DFT results

## γ-P₃N₅ (Imm2), -3% uniaxial strain along [100]
DD-r2SCANH results
calculated smallest direct gap: 5.572 eV

## ZnSe (P42/mnm)
r2SCAN results
lattice constant a: 6.889 Å
lattice constant c: 4.029 Å
density: 5.014 g/cm³
mean distance to the nearest neighbour: 2.428 Å
lab value: ZnSe (F-43m): density = 5.27 g/cm³ (Irtran 4)

## Ba2IrZnO6 (Fm-3m), at 6 GPa
PBEsol results
remark: not the ground state
lowest optical phonon at the zone centre (negative if imaginary): 114.6 cm⁻¹

## ZnIn₂Te₂Se₂ (C2)
r2SCAN results
formation energy: -0.61 eV/atom

## Ti₂RhCuAl₂ (P-6m2)
PBEsol results
density of states within about 0.2 eV of the Fermi level: 0.775 states/eV per atom
shear modulus (Hill average): 47.18 GPa
Young's modulus (Hill average): 127.9 GPa
elastic constant C11: 263.1 GPa
elastic constant C12: 124.0 GPa
elastic constant C13: 95.34 GPa

## 4H-ZnS
LDA results
calculated smallest direct gap: 1.931 eV
lab value: band gap = 3.85 eV (4H)

## BaAuInGe₂ (I-4m2)
r2SCAN results
density: 8.093 g/cm³
mean distance to the nearest neighbour: 2.846 Å
lattice constant a: 4.722 Å
lattice constant c: 10.94 Å
mean distance from the In site to its 4 nearest neighbours: 2.775 Å

## CsCl-type NiAl, +6.75% shear strain between [001] and [110]
optB88-vdW results
density of states within about 0.2 eV of the Fermi level: 0.410 states/eV per atom
mean Fermi velocity: 7.250 10⁵ m/s
energy relative to the unstrained cell: 19.51 meV/atom
shear stress: 7.722 GPa

## CsSrH₂F (P4/mmm), at 1.5 GPa
PET-MAD-S 1.6 (machine-learned potential) results
remark: without LO-TO splitting
highest zone-center phonon frequency: 1166 cm-1

## ScSb₃Se₂Te₄ (R3m)
r2SCAN+D3(BJ) results
remark: without LO-TO splitting
highest zone-center phonon frequency: 244 cm-1

## Co₃Si₂ (R-3m)
r2SCAN results
lowest optical phonon at the zone centre (negative if imaginary): 134.5 cm⁻¹

## Ba₂CdWO₆ (I4/m)
HSE06 results
formation energy: -2.43 eV/atom